DFT results

HSE06 hybrid DFT gives an Au2Sb(11-20) slab in P63/mmc, no. 194 (8.3 Å thick film) (remark: doubtful: it includes the strain energy of another functional's geometry) a surface energy of 0.7 J/m2.

r2SCAN meta-GGA predicts that a Pd4As(0 0 1) slab in P-421c, no. 114 (11.3 Å thick film) has a surface energy of 1.5 J/m2.

HSE06 hybrid DFT predicts that the (11-20) surface of Ta2Nb2CN3 in P-3m1 (4.6 Å film) (remark: doubtful: it includes the strain energy of another functional's geometry) has a surface energy of 2.7 J/m2.

r2SCAN meta-GGA predicts that the (110) surface of Sc5Pd4Al in P4/mmm (4.6 Å film) has a surface energy of 1.3 J/m2.

HSE06 hybrid DFT gives the (110) surface of MgScIrNi in F-43m (8.8 Å film) (remark: doubtful: it includes the strain energy of another functional's geometry) a surface energy of 1.6 J/m2.

TM predicts that an AgIn2SbTe2(1 1 0) slab in Cmc21, no. 36 (13.7 Å thick film) (remark: doubtful: it includes the strain energy of another functional's geometry) has a surface energy of 0.2 J/m2.

r2SCAN meta-GGA predicts that a Ta2W2Mo(11-20) slab in R-3m, no. 166 (9.0 Å thick film) has a surface energy of 3.0 J/m2.

DFT-LDA gives a Ti2Ge(10-10) slab in P-62m, no. 189 (6.0 Å thick film) (remark: doubtful: it includes the strain energy of another functional's geometry) a surface energy of 2.6 J/m2.

HISS gives an aluminium(10-11) slab in R-3m, no. 166 (12.2 Å thick film) (remark: doubtful: it includes the strain energy of another functional's geometry) a surface energy of 0.9 J/m2. In the lab, Al (Fm-3m) shows a mean surface energy of 1.14 J/m² (in ultra high vacuum or helium).

PET-MAD-S 1.6 (machine-learned potential) predicts that the (001) surface of LaAu in Pnma (8.9 Å film) has a surface energy of 1.1 J/m2.

r2SCAN meta-GGA predicts that a ScFeAl2(1 1 0) slab in P4/mmm, no. 123 (6.2 Å thick film) has a surface energy of 1.5 J/m2.

DFT (PBEsol) gives a MgNi2As(0 1 0) slab in Cmcm, no. 63 (4.8 Å thick film) a surface energy of 1.2 J/m2.